Simulation summary

PtIrScCa in Amm2; MACE-MPA-0 (machine-learned potential) (remark: doubtful: it relaxed to a cell whose proportions differ from the given one's by over 8%); bulk modulus: 73 GPa
LaFeSi3 in I4mm; MACE-MPA-0 (machine-learned potential); bulk modulus: 135 GPa
Y2Pt3PdCd2 in P3m1; GGA-PBEsol; bulk modulus: 129 GPa
Ir3GaC in Pm-3m; HSE; bulk modulus: 291 GPa
NiRhV₂ in P4/mmm; PET-OMat-S (machine-learned potential); bulk modulus: 202 GPa
VSc₃N₄ in P2/c; MACE-MPA-0 (machine-learned potential); bulk modulus: 220 GPa
TiRuPt2Si5 in P3m1; PET-OMat-S (machine-learned potential); bulk modulus: 157 GPa
RbLaSe2 in R-3m, on the lattice of RbLaS2; HSE; bulk modulus: 54 GPa
Ir₄MnGd₂As₃ in P4̄m2; r²SCAN; bulk modulus: 170 GPa
IrRuTaMg in F4̄3m; GGA-PBEsol; bulk modulus: 235 GPa
Zn₅Au in P4/mmm; PET-MAD-S 1.6 (machine-learned potential); bulk modulus: 82 GPa
Fr2KInCl6 in Fm-3m; GGA-PBEsol; bulk modulus: 19 GPa
GaSc in Pnma, at the lattice parameters of ScSi; GGA-PBEsol; bulk modulus: 124 GPa
Cu₂YAs₂ in P3̄m1; MACE-MPA-0 (machine-learned potential); bulk modulus: 91 GPa
PdSrSb in P6₃/mmc; r²SCAN; bulk modulus: 60 GPa
PdNiZrSi₂ in I4̄m2; HSE; bulk modulus: 178 GPa
PdIr₂CoGe₄ in Pm; PET-OMat-S (machine-learned potential); bulk modulus: 155 GPa
ZnPt₄Fe in P4/mmm; LDA; bulk modulus: 258 GPa
FeMn₃Ni₄ in I4/mmm; GGA-PBEsol; bulk modulus: 133 GPa
PdYSi in P6₃/mmc; r²SCAN (remark: doubtful: it relaxed to a cell whose proportions differ from the given one's by over 8%); bulk modulus: 108 GPa
BiIn₃Pd₂ in Fmm2; HSE; bulk modulus: 84 GPa
ordered Ba₀.₈Ca₀.₂O in I4/m, at the lattice parameters of Sr₄CaO₅; MACE-MPA-0 (machine-learned potential); bulk modulus: 145 GPa
FeTa₃ in Pm3̄n; r²SCAN; bulk modulus: 228 GPa
Rb2MgIBr3 in Immm; PET-MAD-S 1.6+D3(BJ) (machine-learned potential); bulk modulus: 18 GPa